Computed values

Formula & Symmetry & Case & Method & Isotropic HFCC for ¹³C [MHz] & Dipolar ¹³C hyperfine coupling constant T (A∥ = a_iso + 2T) [MHz] & Voronoi spin population of the atom [electrons] \\
\hline
C (carbon) & Fd-3m, no. 227 & Pd_C, charge +1, spin 1/2, about C3v symmetry, nucleus: C with 4 C at 1.52 to 1.55 Å, 2.25 Å from the atom with the most spin, mean of 3 alike & PBEsol on HSE06 geometries & 35.2 & 4.10 & 0.035 \\